{"compound": "a free-standing (111) film of 2 cation layers cut from non-polar orthorhombic (Pbcn) ZrO2", "system": "indexed on a 5.0 × 5.6 × 5.2 Å cell, bare", "method": "r2SCAN+rVV10", "remark": "not checked against measurements; the Pbcn crystal isn't quite a minimum; it may have no barrier to the lower form; only metastable", "mean bond length of O bound to 2 cations (at the surface) [Å]": 1.99, "mean Bader charge of O bound to 2 cations (at the surface) [e]": -1.27, "mean bond length of O bound to 3 cations (at the surface) [Å]": 2.14, "mean Bader charge of O bound to 3 cations (at the surface) [e]": -1.35}
{"compound": "isolated slab with 8 metal-atom layers built from bulk non-polar Pbcn HfO₂ in the (010) orientation", "system": "indices based on a 4.9 × 5.7 × 5.2 Å unit cell, bare surfaces", "method": "r2SCAN+rVV10", "remark": "not checked against measurements", "mean bond length of O bound to 2 cations (at the surface) [Å]": 2.01, "mean Bader charge of O bound to 2 cations (at the surface) [e]": -1.28, "mean bond length of O bound to 3 cations (at the surface) [Å]": 2.07, "mean Bader charge of O bound to 3 cations (at the surface) [e]": -1.31}
{"compound": "free-standing (011) slab of monoclinic (P21/c) Hf₀.₅Zr₀.₅O₂ with 3 cation layers", "system": "clean surfaces, Hf and Zr occupying alternate lattice planes", "method": "r2SCAN+rVV10", "remark": "not checked against measurements", "mean bond length of O bound to 2 cations (at the face with the lower vacuum level) [Å]": 1.99, "mean Bader charge of O bound to 2 cations (at the face with the lower vacuum level) [e]": -1.25, "mean bond length of O bound to 3 cations (at the face with the lower vacuum level) [Å]": 2.17, "mean Bader charge of O bound to 3 cations (at the face with the lower vacuum level) [e]": -1.33}